Computed values

| crystal | symmetry | case | functional | result |
|---|---|---|---|---|
| In3WTe2 | I4/mmm | - | r²SCAN-L | density of states within about 0.2 eV of the Fermi level 0.717 states/eV per atom |
| Mn2PtGe | P4/mmm | uniaxial strain ∥ [100]: -1.2% | HSE12 | density of states within about 0.2 eV of the Fermi level 0.281 states/eV per atom; spin polarisation near the Fermi level -2.89 %; largest spin moment on one atom 4.395 μB; energy relative to the unstrained cell 0.884 meV/atom; uniaxial stress, positive in tension -1.276 GPa |